{"formula": "Ba2SrSc4O9", "sg": "R-3m", "xc": "rigid-ion Morse (force field)", "remark": "doubtful: the cell and its end members may not have kept one structure", "excess enthalpy over a mechanical mixture of R-3m Ba3Sc4O9 and R-3m Sr3Sc4O9 [meV per atom]": 17.75}